- Al₄PAs₂Sb (space group P3m1, no. 156), neutral missing As atom (V_As) (site 1 of 2), 32-atom cell, from the pure elements: LDA (remark: doubtful: it includes the strain energy of another functional's geometry) formation energy 3.85 eV